Simulation summary

Within GGA-PBEsol, charge-compensated Gd-doped tetragonal ZrO₂ (P42/nmc) with Gd on 6.25% of cation sites and vacancies on 1.56% of O sites (coherent with the (001) plane of the polar phase at -2% biaxial strain, in its own most stable orientation, one SQS supercell (Zr₃₀Gd₂O₆₃)) (remark: the same calculation in r2SCAN+rVV10 missed its lab check) is found to have a relative energy with respect to the ferroelectric Pca2_1 film of -15.7 meV per formula unit.
Within r2SCAN + Boltzmann transport with a constant relaxation time, La₆Ge₃I₅ (space group C2/m) (r2SCAN-relaxed structure, b < c < a) (remark: this method missed its lab check on Hall coefficients for a constant mean free path; without dispersion, so weakly bound layers or chains may lie too far apart; so anisotropic that a polycrystal's value can lie far from the mean) is found to have a direction-averaged ordinary low-field Hall coefficient RH at 295 K (negative for electrons) of -24.0 ×10⁻¹⁰ m³/C.